Q: What does r2SCAN give for CsCl-type LuIr?
A: The shear modulus G is 43 GPa and the Young's modulus of elasticity is 119 GPa.

Q: What does r2SCAN give for CaCuAs2 (space group Pnma)?
A: The shear modulus G is 28 GPa and the Young's modulus of elasticity is 73 GPa.

Q: What does r2SCAN give for CeTiGe (space group I4/mmm)?
A: The shear modulus G is 48 GPa and the Young's modulus of elasticity is 119 GPa.

Task: estimate the r2SCAN result for TaCoSi (space group Pnma).
Answer: shear modulus G 150 GPa and Young's modulus of elasticity 377 GPa

Q: What does r²SCAN+U give for Rb3FeO3 (space group C2/m)?
A: The shear modulus G is 15 GPa and the Young's modulus of elasticity is 41 GPa.

Task: estimate the r2SCAN result for GaAsO2 (space group P63/mmc).
Answer: shear modulus G 70 GPa and Young's modulus of elasticity 184 GPa

Task: estimate the r²SCAN+rVV10 result for AgS2O6F2 (space group P21/c).
Answer: shear modulus G 6 GPa and Young's modulus of elasticity 17 GPa

Q: What does PBEsol give for HfTi5C5 (space group C2/m)?
A: The shear modulus G is 162 GPa and the Young's modulus of elasticity is 393 GPa.